Simulation summary

Rb3NaBr4 in Pm-3m by DFT-LDA (remark: doubtful: the cell and its end members may not have kept one structure) => mixing energy relative to NaBr and RbBr in the Fm-3m structure 51.71 meV atom⁻¹